Computed values

| crystal | space group | case | method | remark | result |
|---|---|---|---|---|---|
| Al7BN8 | Cm | interstitial Zn atom (Zn_i), chemically ordered alloy | DD-RSH-CAM | the guest may have taken a host atom's site | distance from the Zn atom to its nearest neighbour, N (charge +1) 1.95 Å |
| wurtzite GaN | - | interstitial Zn atom (Zn_i) | DD-RSH-CAM | this charge state isn't settled | distance from the Zn atom to its nearest neighbour, N (charge +2) 1.99 Å |
| ordered In0.125Al0.875N | Cm | Zn substituting for In (Zn_In), chemically ordered alloy | DFT (r2SCAN) | - | distance from the Zn atom to its nearest neighbour, N (charge 0) 1.96 Å; displacement of the Zn atom from the lattice site (charge 0) 0.08 Å; distance from the Zn atom to its nearest neighbour, N (charge -1) 2.01 Å; displacement of the Zn atom from the lattice site (charge -1) 0.01 Å |
| YAl3N4 | Cm | Zn on Al's site, an ordered alloy, on the 2a site with 4 N neighbours at a mean 1.96 Å | DFT (r2SCAN) | this charge state isn't settled | distance from the Zn atom to its nearest neighbour, N (charge +3) 1.91 Å; displacement of the Zn atom from the lattice site (charge +3) 0.71 Å; distance from the Zn atom to its nearest neighbour, N (charge 0) 2.05 Å; displacement of the Zn atom from the lattice site (charge 0) 0.08 Å; distance from the Zn atom to its nearest neighbour, N (charge -1) 2.07 Å; displacement of the Zn atom from the lattice site (charge -1) 0.04 Å |
| h-BN | P63/mmc | interstitial Zn | DD-RSH-CAM | - | distance from the Zn atom to its nearest neighbour, N (charge +2) 2.22 Å; distance from the Zn atom to its nearest neighbour, N (charge +1) 2.44 Å; distance from the Zn atom to its nearest neighbour, B (charge 0) 2.49 Å; distance from the Zn atom to its nearest neighbour, B (charge -1) 2.05 Å |
| alpha-Si3N4 | P31c | interstitial Zn | DFT (r2SCAN) | the guest may have taken a host atom's site | distance from the Zn atom to its nearest neighbour, N (charge -3) 1.92 Å; distance from the Zn atom to its nearest neighbour, N (charge -4) 1.97 Å |
| wurtzite InN | P63mc | Zn on In's site | hybrid DFT (HSE06) | - | distance from the Zn atom to its nearest neighbour, N (charge -1) 2.08 Å; displacement of the Zn atom from the lattice site (charge -1) 0.01 Å |